Calculated properties

fluorinated monoclinic HfO2(001) surface with 7.6 bridging F atoms per nm², B atom (bonded to 4 H and B; 2.5 Å above the adsorbate-free surface's top heavy atom) of intact adsorbed B2H6, coverage 0.95 per nm²; r2SCAN ΔSCF on r2SCAN+rVV10 geometries (remark: not checked against measurements; one of several forms of this termination; the surface is metastable, as it has a lower form; at best metastable, as a reacted form is lower); B 1s binding energy shift relative to B bonded to 4 H and B in gas-phase B2H6 -0.70 eV; initial-state B 1s CLS vs. B with 4 H and one B as nearest neighbors in B2H6 vapor 0.56 eV; relaxation contribution to the B 1s chemical shift, referenced to boron bonded to 4 H and one B in the free B2H6 molecule -1.26 eV
B4Ta3 (Immm), (010) top surface, current along [100], single crystal with fully diffuse surfaces; r2SCAN + a Boltzmann size-effect model (remark: not checked against measurements; its bulk resistivity comes from a calculation that missed its lab check); electrical resistivity as a 5 nm thin film at 295 K 17.6 μΩ-cm; electrical resistivity as a 10 nm thin film at 295 K 12.6 μΩ-cm; electrical resistivity as a 20 nm thin film at 295 K 10.0 μΩ-cm
anatase O2Ti (I41/amd), vanadium at the Ti position, charge 0, spin 1/2, about Cs symmetry, nucleus: O with 1 V at 1.87 Å and 2 Ti at 1.97 to 1.98 Å, 1.87 Å from the atom with the most spin; DD-PBE0 on HSE06 geometries; isotropic hyperfine interaction with the oxygen-17 nucleus 3.36 MHz; ¹⁷O anisotropic hfi parameter (A∥ − a)/2 -3.84 MHz; CQ(¹⁷O) 0.79 MHz; atomic spin population (Voronoi partitioning) -0.004 electrons
regular Si-Si bond with 2 added Cl atoms near the nitrided SiO2/Si(001) interface, 1.2 Å into the Si from interface 1; HISS (remark: one site in one model; includes a wider rearrangement of the stack; the defect moves or rebonds away from this site; the same calculation in HSE06 missed its lab check); (+2/0) charge transition level above the Si VBM 0.14 eV
As(Ga)3 dangling-bond defect near the GaAs(110)/HfO2 interface, 1.2 Å into the GaAs from interface 2, the lower (110) face of GaAs against HfO2, total charge 0, reaction: As• + NH3 → As-NH2 + H; LC-ωPBE + transition-state theory with a kT/h prefactor (remark: one path at one site in one model; the released atom ends up bonded, not free; not checked against measurements); decadic logarithm of the forward rate constant in 1/s, corrected for zero-point energy, at 125 °C -18.0; decadic logarithm of the forward rate constant in 1/s, corrected for zero-point energy, at 400 °C -5.1; log10 kr (s⁻¹, ZPE-corrected, T = 125 °C) 9.3; log10 kr (s⁻¹, ZPE-corrected, T = 400 °C) 11.0
amorphous phase of In-Ga-Zn-O with 4:1:1 cation stoichiometry, In atom (bonded to 5 O; 2.61 Å from the defect) at an O vacancy holding one H (charge +1; as H on metal; the missing O was bonded to 2 In and 1 Ga; nearest metals Ga at 1.7 Å, In at 2.4 Å, In at 2.6 Å, In at 3.3 Å and In at 3.6 Å); LAK on r2SCAN geometries (remark: such values missed their lab check, which had only other elements; a learned potential made the glass; the sign means little, as η is near 1); ¹¹⁵In C_Q 224 MHz
gaseous Y(NEtMe)2(OH), name: bis(ethylmethylamido)(hydroxo)yttrium; ωB97M-V without VV10//ωB97X-D3(BJ) (remark: not checked against measurements); isotropic static electronic polarizability 20.9 Å³
Si(100)-(2×1):H with one H bonded to each Si of every dimer, band of the antisymmetric C-H stretch of CH2 bonded to C and Si (mixed with the antisymmetric C-H stretch of CH2 bonded to two C; one mode per cell) at the reacting site after the step Si-H* + Si(nPr)Cl3 → Si-Si(nPr)Cl2* + HCl, 1.2 nm² cell; r2SCAN+rVV10 (remark: not checked against measurements; the product may have lower forms); integrated IR absorption intensity per cell, polarised along the surface normal 1.8 km/mol
Au (Fm-3m), Cu_Au at the 60° 1/2⟨110⟩ dislocation, Burgers vector 1/2⟨110⟩, line along ⟨110⟩, glide plane (111), one defect per 8.7 Å of line; RPBE on PBEsol geometries (remark: the same calculation in r2SCAN missed its lab check in other metals); dislocation binding energy Eb (Eb > 0 means attraction) 0.07 eV
Nb3Al (Pm-3n), free-standing 0.58 nm diameter [110] nanowire, 11 atoms per repeat, as Al3Nb8; r²SCAN (remark: partly reconstructed from the ideal cut; magnetic here, unlike the bulk, perhaps spuriously; functionals differ widely on its moments); smearing-broadened DOS(EF) for an in-gap Fermi level 0.104 states/(eV atom)
vacancy-compensated La-doped Pca2₁ ZrO2, La on 6.25% of cation sites and vacancies on 1.56% of O sites, clamped to the polar phase's (001) plane at +2% biaxial strain, in its own lowest orientation, one quasi-random Zr30La2O63 cell; PBEsol (remark: not checked against measurements); energy relative to the polar orthorhombic Pca2_1 film -13.1 meV per formula unit
reaction Hf(cyclo[CCHCHCHCH])Cl* → HfCl* + cyclo[CCHCHCHCH]* on Hf/N-terminated HfN(100); r2SCAN+rVV10//rev-vdW-DF2 (remark: the same calculation in rev-vdW-DF2 missed its lab check; the saddle is mainly another motion than the bond's breaking); ETS − EIS, with the adsorbed reactant as initial state 2.32 eV